Computed values

Compound & Symmetry & Theory & CBM effective mass [m₀] \\
\hline
Nd$_{2}$B$_{6}$O$_{10}$(OH)$_{4}$·H$_{2}$O & #15 & r²SCAN+rVV10 & 4.00 \\
Cs3B6H12S4Br & P63mc & DFT-r2SCAN & 1.90 \\
TiPO$_{4}$ & #62 & r²SCAN+U & 4.80 \\
K$_{3}$Gd(BO$_{3}$)$_{2}$ & #58 & DFT-r2SCAN & 0.57 \\
RaAc2PdO5 & P4/mbm & DFT-r2SCAN & 4.70 \\
BiSbCl & C2/m & r²SCAN+rVV10 & 0.25 \\
CaNpCl$_{6}$ & #12 & r²SCAN+rVV10 & 11.00 \\
SrSiN2 & P21/c & DFT-r2SCAN & 0.46 \\
Cs3AcNp2Te6 & C2/m & r²SCAN+rVV10 & 0.50 \\
Tl2PbO4 & Fd-3m & DFT-r2SCAN & 1.90 \\
SrCuCrSe3 & P21/m & DFT-r2SCAN & 2.40 \\
CaCuCrSe$_{3}$ & #11 & DFT-r2SCAN & 1.40 \\